alpha-Al₂O₃, defect pair of a substitutional N impurity at the O site and a substitutional N impurity at the O site, minimum-energy configuration at every charge state by DD-r2SCAN (remark: the supercell may bias an open shell's anisotropy; not checked against measurements) → slope of defect formation energy vs. (001) biaxial tensile strain, charge state +1, Fermi level at VBM -105 meV/%, strain sensitivity of the defect formation energy under [100] uniaxial tensile stress, signed minimum over orientations (q = +1, Fermi level at VBM) -55 meV/%, formation energy change per unit tensile strain under [100] uniaxial stress, highest value over orientations, q = +1, E_F at the valence band maximum -12 meV/%
half-Heusler MgAuSn by TASK (remark: not checked against measurements) → ρ₀λ product (constant mean free path approximation) 12.0 ×10⁻¹⁶ Ω m²
amorphous oxide of In and Zn in the atomic ratio 1:1, O atom (bonded to 2 In and 2 Zn; 2.87 Å from the defect) at interstitial H (charge +1; as a hydroxyl; nearest metals Zn at 2.2 Å, Zn at 2.4 Å, Zn at 2.5 Å, In at 2.6 Å and In at 2.7 Å) by r2SCAN (remark: such values missed their lab check; a learned potential made the glass; includes a lasting rearrangement of the glass) → ¹⁷O QCC (C_Q) 1.56 MHz, EFG asymmetry parameter η 0.85
hydrolysis of the Si–Ge bond in the SiGe cluster model Si(SiH₃)₂(OH)-GeH₃ by H2O in aqueous solution, direct mechanism in pure water, no adduct, 3 extra explicit H2O by B3LYP-D4/C-PCM (remark: this method missed its lab check; ωB97M-V's barriers for Ge and SiGe are far above those from measured etch rates) → increase in Gibbs energy at 25 °C across the pair of points setting the barrier in ωB97M-V 76.2 kJ/mol
Au solute at the Σ5(310)[001] STGB in fcc Cu, 0.81 nm² per solute atom by RPBE (remark: the same calculation in r2SCAN missed its lab check) → E_seg at the most favorable segregation site, relative to a substitutional site in bulk Cu (negative if bound) -0.52 eV
the aqueous cleavage of the B-O bond of B(OH)2-OSi(OH)3 (a cluster model of borosilicate glass) by water (helped by H2SO4), 3 further explicit waters, etchant at 1 mol/L, its parts already together, associative path by PBE0-D3(BJ)/SMD//B3LYP-D4 (remark: this method missed its lab check) → Gibbs free energy of the reactant complex relative to the separated reactants at 25 °C 18.0 kJ/mol, G_rel of the 1st TS (forming B–O bond, 25 °C, zero at separated reactants) 47.1 kJ/mol, ΔG of the first intermediate (adduct) vs. separated reactants at 25 °C 27.1 kJ/mol, relative Gibbs energy of the adduct INT2 (25 °C, separated reactants as zero) 47.1 kJ/mol, ΔG(TS3, B–O cleavage) vs. separated reactants at 25 °C 51.7 kJ/mol, ΔG of the product complex vs. separated reactants (25 °C) 10.2 kJ/mol
gas-phase DEA pathway of Mg(CF₃)₂ with Mg(CF₃)⁻ as the ionic fragment and CF₃ as the neutral fragment by r2SCAN-D4//ωB97X-D3(BJ) (remark: not checked against measurements) → thermochemical threshold E_th(0 K) 1.04 eV
InGaZnO4 (P2/m), Li on Zn's site next to W on In's site, with its cations ordered, in its lowest form at each charge by r2SCAN (remark: the supercell may bias an open shell's anisotropy; not checked against measurements) → slope of defect formation energy vs. (001) biaxial tensile strain, charge state +1, Fermi level at VBM 120 meV/%, strain derivative of the defect formation energy under uniaxial tension along [100], charge state +1, Fermi level at the VBM 20 meV/%
the transition state of the gas-phase insertion Pt(CH3)3Cp + SiH2 → Pt(SiH2CH3)(CH3)2Cp, singlet path by ωB97X-D3(BJ) → imaginary frequency magnitude 208 cm⁻¹, overall charge on the first reactant's atoms by Hirshfeld (stockholder) partitioning 0.17 e
hcp Ru (P63/mmc), Zn migration by the vacancy mechanism, path: the lowest for long-range travel, on Ru's site, paired with a vacancy of Ru by r2SCAN (remark: a rival form or path lies close; the same calculation in PBEsol missed its lab check) → migration volume ΔV_m = ∂E_m/∂P 1.9 Å3, strain derivative of the migration barrier for biaxial strain in the (001) plane (tensile positive) -84 meV/%, lowest (signed) strain coefficient of the migration energy among orientations, under uniaxial tension along [100] -59 meV/%, upper limit over orientations of the slope of hopping barrier versus tensile strain, uniaxial loading along [100] 25 meV/%
monoclinic HfO₂ (P2₁/c, monoclinic), substitutional W impurity at the Hf site, charge 0, spin 1, about C1 symmetry, nucleus: W with 7 O at 2.02 to 2.19 Å, part of the defect and with the most spin by r2SCAN on HSE06 geometries (remark: transition-metal guests' couplings missed their lab check; the orbital term is left out, and may be large; the isotropic part lacks core polarization; in a test radical the isotropic part was over 25% off the all-electron value) → dipolar hyperfine constant T(¹⁸³W) (A∥ = A_iso + 2T) 8.50 MHz
an adlayer of atomic N on Si-terminated CoSi2(111), 1.12 nm² cell by RPBE//rev-vdW-DF2 (remark: not checked against measurements) → adlayer formation energy per adsorbate at 0.9/nm², with gas-phase N₂ as the reference state 0.96 eV
isolated Sn adatom on Mo(110) by RPBE (remark: the same calculation in r2SCAN+rVV10 missed its lab check on barriers) → hopping barrier along the easiest diffusion direction 0.375 eV
the reaction Rh(CH2CHCH2)3* + H* → Rh(CH2CHCH2)2* + CH3CHCH2* on Al/Rh-terminated RhAl(110) by harmonic transition-state theory on rev-vdW-DF2 (remark: this method missed its lab check on barriers; the saddle is only one stage's, and another may be higher; DFT didn't follow the whole path) → base-10 logarithm of the per-site forward rate constant in s⁻¹ at 200 °C and unit coverages 4.4, base-10 logarithm of the per-site forward rate constant in s⁻¹ at 300 °C and unit coverages 6.0, base-10 logarithm of the per-site forward rate constant in s⁻¹ at 400 °C and unit coverages 7.2, log10 k_b (s⁻¹ per site, unit coverages) at 300 °C -13.2
zinc blende ZnO doped with 41.7% Cd on the cation sites, zero stress, one Zn₂₈Cd₂₀O₄₈ special quasirandom structure (SQS) by LDA (remark: not checked against measurements) → energy relative to the wurtzite-type (B4) structure 8.9 meV per formula unit
hydrogen-occupied oxygen vacancy (one H) in a-In-Ga-Zn-O, metal atomic ratio In:Ga:Zn = 2:1:3, average over sites, Fermi energy at the conduction band bottom, with respect to ½O₂ and ½H₂ by HSE06 (remark: a learned potential made the glass; not checked against measurements; some of its traps are shallow in r2SCAN, and may ionise in a larger cell) → defect formation energy E^f[X^q] for q = -1 4.49 eV
single Ti atom on freestanding 1H-phase WS₂ monolayer with both S atoms removed from each of two neighbouring columns, adsorption geometry, 77-atom sheet under periodic boundary conditions by HSE06+rVV10 on r2SCAN+rVV10 geometries → HOMO energy referenced to vacuum at the atom-bearing face -5.66 eV, E_LUMO vs. vacuum level on the side with the atom -4.25 eV
H/Si(100) adatom system (clean substrate, p(2×2) asymmetric-dimer model), coverage of 0.85 × 10¹⁴ cm⁻² by RPBE-D3//r2SCAN+rVV10 (remark: the same calculation in r2SCAN+rVV10 missed its lab check) → adsorption energy (negative if bound) -2.98 eV, adsorption energy referenced to half a gas-phase H₂ molecule -0.69 eV
an O vacancy near the interface of monoclinic HfO2(001) on amorphous SiO2, 2.2 Å into the amorphous SiO2 from interface 1, total charge 0, reaction: Si-Si + H2 → Si-H + H-Si by r2SCAN+rVV10 (remark: one path at one site in one model; an end point may not be fully relaxed; may include a change elsewhere in the stack; not checked against measurements) → energy change from the isolated neutral site and gaseous H₂ to the initial state -0.10 eV
breithauptite (NiSb) by HSE06 (remark: not checked against measurements) → spin-summed Fermi surface area 29.0 Å⁻², ⟨v_F⟩ 11.1 ×10⁵ m/s, g(E_F), electronic density of states per atom at the Fermi level 0.300 states/(eV atom)
non-crystalline In₂O₃, H atom (neighbours In at 1.88 Å (which has 4 O), In at 2.17 Å (5 O); nearest O at 2.81 and 2.81 Å) at an O vacancy holding one H (charge +1; as H on metal; the missing O was bonded to 4 In; nearest metals In at 2.2 Å, In at 2.2 Å, In at 2.4 Å, In at 2.6 Å and In at 3.6 Å) by r2SCAN (remark: such values missed their lab check, which had only other elements; a learned potential made the glass; includes a lasting rearrangement of the glass) → quadrupolar coupling C_Q(²H) 0.042 MHz, EFG asymmetry parameter η 0.37
gas-phase dissociation of the loosely bound HOCl⁻ complex into OH⁻ and Cl by ωB97M-V//ωB97X-D3(BJ) (remark: not checked against measurements) → 0 K dissociation energy 2.64 eV
diffusion of boron along the Σ5 (310)[001] symmetrical tilt grain boundary in body-centered cubic tungsten by RPBE (remark: the same calculation in r2SCAN missed its lab check) → E_m of interstitial B along [001] 2.67 eV, E_m of interstitial B along [13̄0] 2.67 eV
gaseous Ti(OiPr)3⁻, singlet, anion of: triisopropoxotitanium by ωB97M-V//ωB97X-D3(BJ) → singlet–triplet electronic energy gap (E_T − E_S) 0.27 eV
single interstitial Zn atom in a-SiO₂, electron chemical potential at midgap by r2SCAN (remark: not checked against measurements; a learned potential made the glass; no lower charge was tried) → minimum-energy charge state q 0.00 e
amorphous In-Ga-Zn oxide (In:Ga:Zn = 10:1:1), In atom (bonded to 5 O; 2.95 Å from the defect) at interstitial H (charge -1; as H on metal; nearest metals In at 1.8 Å, In at 2.1 Å, In at 2.9 Å, In at 2.9 Å and In at 3.2 Å) by r2SCAN (remark: not checked against measurements; a learned potential made the glass; usually not the lowest form at this charge; without the cell's charged background, about 0.2 eV higher per unit of positive charge; with the core hole its sign may differ) → initial-state In 1s binding energy relative to the average for indium in the defect-free film -0.33 eV, initial-state chemical shift of the In 1s XPS binding energy from the same atom's defect-free value 0.03 eV
4H-SiC (P63mc), Al on Si's site next to C on Si's site, 4H polytype, charge -1, C1 symmetry, local vibrational mode: the 2nd highest of 3, in a phonon gap by r2SCAN (remark: its lab check passed, but had no case like this) → harmonic vibrational frequency 680 cm⁻¹, harmonic frequency with ¹³C substituted for ¹²C at the defect C atom 677 cm⁻¹
gas-phase dissociative electron attachment e⁻ + Zn(dmae)2 → Zn(dmae) + dmae⁻, dmae: 2-dimethylaminoethoxo by ωB97M-V//ωB97X-D3(BJ) (remark: not checked against measurements) → thermochemical threshold E_th(0 K) 2.53 eV
clean (110) surface of RuAl, surface Ru atom (bonded to H, 6 Al and 4 Ru, and to C of the adsorbate; 0.1 Å above the adsorbate-free surface's top heavy atom) beside intact adsorbed HCHO, coverage 1.00 × 10¹⁴ cm⁻² by r2SCAN+rVV10 → d(Ru–H) 1.78 angstrom, d_min(Ru–Al) 2.50 angstrom, Ru-Al bond length (max) 2.76 angstrom, shortest Ru–Ru bond length 2.85 angstrom, longest Ru-Ru bond distance 3.05 angstrom, distance from surface Ru to the bonded C atom of the adsorbate 2.15 angstrom
the gas-phase reaction SbEt3 → SbEt2 + Et by PBE0-D3(BJ) → Sb-L bond length in the reactant (L = leaving ligand, bound through C) 2.174 angstrom, total Mayer-Wiberg bond order to the leaving ligand 0.93, relaxed force constant of the dissociating bond 194 N/m, q_Bader(LG), reactant (LG = leaving group) -0.34 e, non-ZPE-corrected dissociation energy to fragments in their unrelaxed geometries 275 kJ/mol
gas-phase dissociative ionization e⁻ + HfCl3(NEt2) → HfCl3 + NEt2⁺ (rearranged) + 2 e⁻ by PBE0-D3(BJ)//ωB97X-D3(BJ) (remark: not checked against measurements) → thermochemical threshold E_th(0 K) 9.28 eV
amorphous mixed oxide of indium, gallium and zinc in the atomic proportions 3:1:1, In atom (bonded to 6 O; 3.78 Å from the defect) at interstitial H (charge -1; as a hydroxyl; nearest metals Ga at 2.5 Å, In at 2.7 Å, In at 3.0 Å, In at 3.0 Å and In at 3.3 Å) by r2SCAN (remark: not checked against measurements; a learned potential made the glass; it may ionize in a larger cell; metals trap two of the electrons, and in HSE06 such forms are almost never as stable as charge +1; includes a lasting rearrangement of the glass; without the cell's charged background, about 0.2 eV higher per unit of positive charge; with the core hole its sign may differ) → initial-state In 1s binding energy relative to the average for indium in the defect-free film -0.28 eV, initial-state chemical shift of the In 1s XPS binding energy from the same atom's defect-free value -0.12 eV